DFT results

SrYbSi4N7 (P63mc) | DFT (r2SCAN) | density: 5.18 g/cm^3